First-principles data

Ge3Ga3Sb3SeS2 [P31m], +2% uniaxial strain along [11-20], other dimensions held / HSE06+D3(BJ) / lowest optical phonon at the zone centre (negative if imaginary): 56.01 cm⁻¹